Compound & Symmetry & Case & Method & Result \\
\hline
Pb$_2$Te$_5$V$_2$ & P-3m1 & - & rSCAN & total magnetic moment per atom 0.47 μB/atom \\
Ge4N4OS & Cm & -3% biaxial strain in the (001) plane & LDA & computed band-gap energy 2.83 eV \\